Simulation summary

Compound, Space group, System, Method, Remark, Calculated HOMO-LUMO energy gap ΔE_HL [eV]
rhombohedral Ga2B5P6Sb, R3m, "neutral Ga-site vacancy (4-fold site), simulation box of 42 atoms", r²SCAN+D3(BJ)-ATM+SOC, -, 0.000
NiZrF6, R-3, "neutral Zr vacancy, 32-atom cell", PBEsol, -, 0.000
tetragonal Rb2NaMnF6, I4/mmm, "Mn-site Ni, 1 out of 4", DD-RSH-CAM, "doubtful: the k-points may have missed a band edge, or a crossing of bands", 0.488
monoclinic Ge2Si9C, Cm, "neutral Si-site vacancy (site 2 of 5), simulation box of 48 atoms", HSE06, -, 0.000